Simulation summary

According to SG4, CaPdO₃ (space group P6₃22) has a mean atomic volume of 13.4 Å³ per atom.